With DFT (r2SCAN), we obtain for the symmetric (221)[1-10] tilt boundary of a β-Sn bicrystal (remark: not checked against measurements) a work of cleaving the perfect crystal on the boundary's planes of 1.09 J/m².